Computed values

Calculations on one Ti atom on free-standing monolayer 1T-PtS2 with one S vacancy in the upper face with r2SCAN+rVV10 (remark: not checked against measurements; the top is a crossing of two electronic states; a trap on the path costs more to leave; from below, a trap on the path costs more to leave; assumes that the spin changes freely) yield a barrier to pass through the sheet from where it lands (from above) of 2.29 eV and a barrier to pass through the sheet from where it lands (from below) of 0.40 eV.

With rev-vdW-DF2 on r2SCAN+rVV10 geometries, we obtain for single Ti atom on suspended 1H-MoS$_{2}$ monolayer with three S-column vacancies surrounding a single ring (remark: not checked against measurements; assumes that the spin changes freely; leaving the opening costs more) a barrier to pass through the sheet from where it lands of 1.76 eV.

Calculations on one Bi atom on free-standing monolayer 1H-WSe2 with two neighbouring empty Se columns with rev-vdW-DF2 on r2SCAN+rVV10 geometries (remark: not checked against measurements; leaving the opening costs more) yield a barrier to pass through the sheet from where it lands of 2.43 eV.

With HSE06+rVV10 on r2SCAN+rVV10 geometries, we obtain for one Re atom on free-standing pristine monolayer GaS (remark: not checked against measurements; may not be converged; a trap on the path costs more to leave; the highest hop lies on one face, not in the crossing) a barrier to pass through the sheet from where it lands of 0.05 eV.

With r2SCAN+rVV10, we obtain for an isolated Al atom on suspended single-layer h-BN containing a V_B, strained 4% biaxially in tension (remark: not checked against measurements; the atom falls into the opening, which then holds it; leaving the opening costs more) a barrier to pass through the sheet from where it lands of 0.00 eV.

With r2SCAN+rVV10, we obtain for one Y atom on free-standing graphene with a divacancy whose 4 rim atoms are replaced by N and O in turn (remark: not checked against measurements; leaving the opening costs more) a barrier to pass through the sheet from where it lands of 1.90 eV.

With rev-vdW-DF2 on r2SCAN+rVV10 geometries, we obtain for Cr adatom on free-standing 1L 1H-MoSe$_{2}$ with a MoSe6 nanopore (one Mo and all six Se bonded to it absent) (remark: not checked against measurements; the empty opening is metastable; a trap on the path costs more to leave; assumes that the spin changes freely; leaving the opening costs more) a barrier to pass through the sheet from where it lands of 0.10 eV.

With RPBE on r2SCAN+rVV10 geometries, we obtain for one Pt atom on free-standing monolayer 1H-MoS2 with O in place of one S of the upper face (remark: not checked against measurements) a barrier to pass through the sheet from where it lands (from above) of 5.17 eV and a barrier to pass through the sheet from where it lands (from below) of 5.39 eV.